Pt2Cu3 (R-3m) was studied in SevenNet-l3i5 (machine-learned potential), where its lowest optical phonon at the zone centre (negative if imaginary) equals 47.44 cm⁻¹. Within r2SCAN+D3(BJ), HgNO2 (P2_1/c, No. 14) (pressurized to 3 GPa) is found to have a lowest optical phonon at the zone centre (negative if imaginary) of 27.63 cm⁻¹. Within HISS, BaSrMg (F-43m) is found to have a lowest optical phonon at the zone centre (negative if imaginary) of 82.64 cm⁻¹. Within hybrid DFT (HSE06), CaCdGe (P4/nmm, No. 129) (in the CaMgGe lattice) is found to have a lowest optical phonon at the zone centre (negative if imaginary) of 80.54 cm⁻¹. Within DFT (PBEsol), TiIrCu (I4mm, No. 107) is found to have a lowest optical phonon at the zone centre (negative if imaginary) of 166.9 cm⁻¹. NbVW (P-3m1, No. 164) (shear strain of +5.4% between the [0001] and [1-100] directions) was studied in DFT (PBEsol), where its lowest optical phonon at the zone centre (negative if imaginary) equals 130.1 cm⁻¹. Within DFT (r2SCAN), Sr2SbSnBi (P21/m) is found to have a lowest optical phonon at the zone centre (negative if imaginary) of 35.45 cm⁻¹. PdPtH6 (R-3, No. 148) (+1.6% biaxial strain parallel to (10-10), zero out-of-plane strain) was studied in DFT (PBEsol), where its lowest optical phonon at the zone centre (negative if imaginary) equals 100.7 cm⁻¹. Ti3Co (Immm, No. 71) was studied in DFT (PBEsol), where its lowest optical phonon at the zone centre (negative if imaginary) equals 146.2 cm⁻¹. Within PET-OMat-S+D3(BJ) (machine-learned potential), ZnIn2SnO6 (R-3, No. 148) is found to have a lowest optical phonon at the zone centre (negative if imaginary) of 103.5 cm⁻¹, a mean lattice thermal conductivity at 300 K of 3.938 W/(m K), a lattice thermal conductivity across the c axis at 300 K of 3.923 W/(m K), a lattice thermal conductivity along the c axis at 300 K of 3.970 W/(m K) and a mean lattice thermal conductivity at 300 K with a single isotope of each element of 3.951 W/(m K). Na2Al2OSe3 (C2) was studied in HISS, where its lowest optical phonon at the zone centre (negative if imaginary) equals 65.27 cm⁻¹. Within MACE-MPA-0 (machine-learned potential), SrTiSb (I4/mmm) is found to have a lowest optical phonon at the zone centre (negative if imaginary) of 72.64 cm⁻¹.